Calculated properties

tetragonal Nb2RhSi2 [No. 127] by r²SCAN => mean Bader charge on niobium atoms 1.09 e, mean Bader charge on rhodium atoms -1.06 e, mean Bader charge on silicon atoms -0.56 e
monoclinic CaCu2In2 [No. 12] by r²SCAN => mean Bader charge on calcium atoms 1.41 e, mean Bader charge on copper atoms -0.57 e, mean Bader charge on indium atoms -0.14 e
YMg3Ag2 [P63/mmc] by r²SCAN => ε1 at 633 nm -9.3, absorptive part ε2 of the complex permittivity for 633 nm light 10
monoclinic Zn2Fe3VO8 [No. 12] by HSE => computed energy gap 1.78 eV
tetragonal Ca2MgAu2 [No. 127] by r²SCAN => worst-axis ρ0λ 16.0 ×10⁻¹⁶ Ω m²
rhombohedral Zr3VSe6 [No. 148] by r²SCAN => electronic density of states at the Fermi level N(EF) 0.40 per eV per atom
Ba3Mn2HfO9 [P63/mmc] by r²SCAN+U => Mn-site Vzz -0.69 ×10²¹ V/m², ηQ(Mn) 0.00, Mn quadrupolar coupling constant CQ (absolute value) 5.52 MHz, highest-frequency Mn NQR line 1.66 MHz, Hf-site Vzz 4.31 ×10²¹ V/m², ηQ(Hf) 0.00
monoclinic RhGe2Te2Se2 [No. 12] by r²SCAN+rVV10 => elastic constant C44 20.2 GPa, elastic constant C55 21.9 GPa, elastic constant C66 27.2 GPa, elastic constant C15 2.1 GPa, elastic constant C25 -9.1 GPa, elastic constant C35 -5.7 GPa
orthorhombic Sc4TeSe3 [No. 47] by r²SCAN => rigidity modulus 41.0 GPa, Young's modulus 105 GPa, lateral contraction ratio ν 0.28, density 5.21 g/cm³, K 80.5 GPa, A^U 1.9
monoclinic CrV3O8 [No. 8] by r²SCAN+U => depth of the opposite-spin VBM below the overall VBM 2.40 eV, opposite-spin CBM relative to the overall CBM 0.86 eV
LaPdP [P-6m2] by r²SCAN => PDOS(EF) of lanthanum 5d orbitals per eV per atom of La 0.45, PDOS(EF) of lanthanum 4f orbitals per eV per atom of La 0.047, PDOS(EF) of palladium 4d orbitals per eV per atom of Pd 0.050, PDOS(EF) of phosphorus 3p orbitals per eV per atom of P 0.091
Na2MgSn2Se6 [C2/m] by HSE => computed min. direct gap 1.92 eV, computed electronic band gap Eg with SOC included 1.60 eV, computed minimum direct band gap with spin-orbit coupling 1.90 eV